{"formula": "Mg₂Cd₂S₃Se", "sg": "R3m", "xc": "B3LYP", "calculated band gap [eV]": 2.6}
{"formula": "Mn₂Fe₃Co₂Pt", "sg": "C2/m", "case": "+2.4% [001] uniaxial strain", "xc": "PBEsol", "longest Mn–X distance (X = first-shell neighbor) [Å]": 2.503, "average Poisson strain [%]": -0.871}